crystal  symmetry  functional  mass per unit volume [g/cm³]  energy relative to competing phases [meV atom⁻¹]  cohesion energy [eV atom⁻¹]
CsY2AuO4  No. 164  r2SCAN  6.77  110  5.61
NaSrBiO3  No. 14  r²SCAN+rVV10  6.27  -29  4.44